We ran DFT (PBE) on TbOs₂SiB in I4mm and found that its density is 12.60 g/cm³, its energy above competing phases is 84 meV/atom and its states at Fermi level is 0.67 per eV per atom. When B19 TiPd in Pmma is calculated with DFT (PBE), the density is 8.14 g/cm³, the energy above competing phases is 3 meV/atom, the cohesive energy is 5.04 eV/atom and the states at Fermi level is 1.17 per eV per atom.